[r2SCAN] Si vacancy near the 4H-SiC/nitrided SiO2 interface, polar faces, 3.8 Å into the 4H-SiC from interface 2, the C face, (000-1), of 4H-SiC against nitrided SiO2, at a site bonded to 4 C, Fermi level at the VBM of 4H-SiC, against Si (remark: one site in one model; not checked against measurements): formation energy (charge -1) = 8.45 eV, formation energy (charge -2) = 10.48 eV, formation energy (charge -3) = 12.93 eV, formation energy (charge -4) = 15.96 eV